Calculated properties

Q: What does r2SCAN give for SrCaC₂O₆ in Pmc2₁, orthorhombic?
A: The bulk modulus is 77 GPa.

Q: What does r2SCAN give for NiCaBN in P4/nmm, tetragonal?
A: The bulk modulus is 139 GPa.